bilayer of GaSe-type Ga2SSe (S-Ga-Ga-Se from the bottom) on ZrS2 in AbC AbbA stacking, stacking listed bottom to top, anions in uppercase, layers strained to a common in-plane lattice constant by rev-vdW-DF2 (remark: not checked against measurements) → ΔV (top vacuum − bottom vacuum) 290.5 mV, wavenumber of the rigid-layer shear mode 19.2 cm^-1, rigid-layer compressional mode frequency 34.1 cm^-1
a bilayer of BiTeI (Te-Bi-I from the bottom) on BiTeI (I-Bi-Te from the bottom) in AcB CaB stacking, sites lettered from the bottom, anions in capitals by optB86b-vdW (remark: not checked against measurements) → ΔV (top vacuum − bottom vacuum) -49.9 mV, wavenumber of the rigid-layer shear mode 14.1 cm^-1, rigid-layer compressional mode frequency 22.7 cm^-1, atom-averaged electrostatic potential of the upper layer minus that of the lower layer -47.4 mV
AbC CaB stacking of parallel CdCl2 on HfSe2, stacking listed bottom to top, anions in uppercase, layers strained to a common in-plane lattice constant by HSE06-D3(BJ) on r²SCAN+rVV10 geometries (remark: not checked against measurements) → ΔV (top vacuum − bottom vacuum) 61.0 mV
bilayer of H-MoSTe (Te-Mo-S from the bottom) on MoSe2 in AbA AbA stacking, stacking listed bottom to top, anions in uppercase, layers strained to a common in-plane lattice constant by rev-vdW-DF2 (remark: not checked against measurements) → ΔV (top vacuum − bottom vacuum) -1346.1 mV
antiparallel bilayer of H-WTe2 on GaS in AbbA BaB stacking, stacking listed bottom to top, anions in uppercase, layers strained to a common in-plane lattice constant by HSE06-D3(BJ) on r²SCAN+rVV10 geometries (remark: not checked against measurements) → ΔV (top vacuum − bottom vacuum) -14.7 mV
bilayer of GaSe-type Ga2SeTe (Se-Ga-Ga-Te from the bottom) on SnSe2 in AbC AccA stacking, stacking listed bottom to top, anions in uppercase, layers strained to a common in-plane lattice constant by rev-vdW-DF2 (remark: not checked against measurements; rough, as the gap is nearly or fully closed) → ΔV (top vacuum − bottom vacuum) 501.2 mV, wavenumber of the rigid-layer shear mode 13.9 cm^-1, rigid-layer compressional mode frequency 25.5 cm^-1
AP-stacked heterobilayer of GaSe-structured InS over ZrSe2 with the AbC BaaB stacking sequence, stacking listed bottom to top, anions in uppercase, layers strained to a common in-plane lattice constant by optB86b-vdW (remark: not checked against measurements) → ΔV (top vacuum − bottom vacuum) -82.9 mV, wavenumber of the rigid-layer shear mode 12.4 cm^-1, rigid-layer compressional mode frequency 28.2 cm^-1
ZrSSe (Se-Zr-S from the top) on SnS2 halfway between AbC AbC and AbC BcA stacking, stacking listed bottom to top, anions in uppercase, layers strained to a common in-plane lattice constant by rev-vdW-DF2 (remark: not checked against measurements) → ΔV (top vacuum − bottom vacuum) 9.6 mV